Calculations on an In atom (bonded to 5 O; to 6 O without the defect; 2.58 Å from the defect) at an O vacancy (charge +2; the missing O was bonded to 3 In and 1 Zn; nearest metals In at 2.2 Å, Zn at 2.3 Å, In at 2.4 Å, In at 2.6 Å and Ga at 3.1 Å) in glassy InGaZnO4 with LAK on r²SCAN geometries (remark: such values missed their lab check, which had only other elements; a learned potential made the glass) yield a quadrupole coupling constant C_Q of ¹¹⁵In of 164 MHz.